First-principles data

| crystal | space group | system | method | remark | result | measured |
|---|---|---|---|---|---|---|
| MgCu2SiTe4 | I-42m | - | r²SCAN | - | lattice thermal conductivity along the a axis at 300 K from the Boltzmann transport equation with r2SCAN 6.41 W m-1 K-1; κ$_L$ along b at 300 K (r2SCAN, phonon BTE) 6.41 W m-1 K-1; κ$_{ph}$ ∥ c (300 K, BTE, r2SCAN) 5.29 W m-1 K-1; phonon mean free path at 50% cumulative lattice thermal conductivity at 300 K (BTE, r2SCAN) 117.9 nm; isotope-pure κ$_{ph}$ at T = 300 K, averaged over directions (BTE, r2SCAN) 6.17 W m-1 K-1; r2SCAN BTE 4ph share of heat-carrying phonon scattering at T = 300 K 17.2 % | - |
| zinc tantalum oxide ZnTa$_2$O$_6$ | #136 | - | HSE06 | - | calculated band gap 4.54 eV | ZnTa2O6 (Pbcn): band gap = 4.36 eV |
| Ag$_2$CdSiSe$_2$S$_2$ | #7 | - | r²SCAN | - | ΔH$_f$ -0.52 eV/atom | - |
| PbSb$_2$Te$_4$ | #166 | - | Boltzmann equation in r²SCAN+rVV10 | - | relative coherence contribution to the lattice thermal conductivity at 300 K (BTE, r2SCAN) 18.46 %; max-to-min anisotropy ratio of the phonon thermal conductivity at 300 K from r²SCAN BTE calculations 2.33; lowest directional κ$_L$ at 300 K (r2SCAN, phonon BTE) 0.56 W m-1 K-1; mean relative spectral width of the phonon modes at 300 K from Boltzmann transport theory at the r²SCAN level 3.90 %; isotropic average of the lattice thermal conductivity tensor at 300 K (Boltzmann transport, r2SCAN meta-GGA) 1.06 W m-1 K-1 | - |
| magnesium mercury telluride MgHgTe$_2$ | #122 | - | first-order quasi-harmonic phonons in HSE06 (with r²SCAN's k-mesh correction) | - | vibrationally corrected HSE06 volume V at T = 300 K 34.92 Å³ per atom; absolute ratio of negative- to positive-Grüneisen mode contributions to thermal expansion at 300 K (HSE06) 33 % | - |
| melilite-type Sr$_2$ZnGe$_2$O$_7$ | - | - | AMSET without the carriers' screening of phonons (r²SCAN's bands fitted to HSE06's, with spin-orbit coupling) | - | fraction of electron scattering due to polar phonons in the pure crystal at 900 K 100 %; thermoelectric power factor (PF) anisotropy ratio, best/worst axis, with electron doping optimised for the best axis (AMSET, T = 900 K) 1.1; AMSET-calculated best-axis power factor (PF) at 900 K, maximized over electron concentration 2.0 μW/(cm K²); n-type electrical conductivity from AMSET at a carrier density of 10¹⁹ cm⁻³ and T = 900 K 9 S/cm; AMSET-calculated mobility at 900 K for an electron concentration of 10¹⁹ cm⁻³ 6 cm² V⁻¹ s⁻¹ | - |
| tantalum molybdenum oxide TaMo$_2$O$_6$ | #136 | - | r²SCAN+rVV10 | - | compression modulus 235 GPa | - |
| Zr$_2$CuGeSi$_3$ | #63 | - | r²SCAN | - | crystal density 5.87 g/cm^3; energy above the lowest-energy combination of other phases 24 meV atom⁻¹; cohesive energy E$_c$ 5.31 eV/atom; N(E$_F$) 0.28 per eV per atom | - |
| SbTe$_2$Se$_6$ | #12 | - | r²SCAN+rVV10, for the best-conducting or the mean polarisation | above a zero of ε1 at 0.35 eV that is too damped to count | energy of the lowest-lying plasmon mode for the most conducting or the mean polarization 7.60 eV | - |
| Nb-In compound Nb$_3$In | #223 | (310) surface | r²SCAN | - | surface energy 2.03 J/m^2 | - |
| FeCo3 | Fm-3m | - | r²SCAN | - | intermediate-to-maximum principal plasma frequency ratio 1; fraction of incident solar radiation absorbed by a flat surface 32 %; luminous transmittance in daylight (10 nm film) 24 %; negative of the ratio of the real to the imaginary part of the permittivity at 633 nm 0.13; reflectivity R(λ = 633 nm) 55 %; variation of reflectance R with polarisation at 633 nm 0 points | - |
| SnP$_2$S$_6$ | #146 | temperature: 300 | Boltzmann equation in the hybrid HSE06+D3 | - | average lattice thermal conductivity at 300 K from the Boltzmann transport equation (HSE06) 5.51 W m-1 K-1; smallest eigenvalue of κ$_{lat}$ (HSE06, phonon BTE, T = 300 K) 1.75 W m-1 K-1; κ$_{ph}$ anisotropy ratio (max/min, 300 K, HSE06-BTE) 4.24; HSE06-BTE average phonon linewidth normalized by frequency at 300 K 1.05 %; proportion of lattice thermal conductivity due to interband phonon tunnelling at 300 K (Boltzmann transport, HSE06) 1.26 % | - |